Calculated properties

PBE0 run on monoclinic HfO2 in P21/c, No. 14, Zr–Li complex (Zr_{Hf}–Li_{i}) (remark: some electrons of Zr_Hf–Li_i(-1) may be the host's own; some electrons of Li_i(-1) may be the host's own) finished: E_bind (positive = bound) for Zr_{Hf} (q = 0) + Li_{i} (q = -1) -> (Zr_{Hf}–Li_{i}) (q = -1) = 0.33 eV
PBE0 run on baddeleyite (ZrO2), Ga–Nb complex (Ga_{Zr}–Nb_{Zr}) (remark: the host may rearrange around Ga_Zr–Nb_Zr(+2); the host may rearrange around Ga_Zr(+1)) finished: E_bind (positive = bound) for Ga_{Zr} (q = +1) + Nb_{Zr} (q = +1) -> (Ga_{Zr}–Nb_{Zr}) (q = +2) = 0.03 eV
HSE06 hybrid DFT run on α-quartz SiO2 in P3221, N on O's site next to interstitial Cu finished: E_bind (positive = bound) for Fermi level at the valence band maximum = -0.52 eV, E_bind (positive = bound) for Fermi level in the middle of the gap = 2.32 eV, E_bind (positive = bound) for neutral defects = 5.04 eV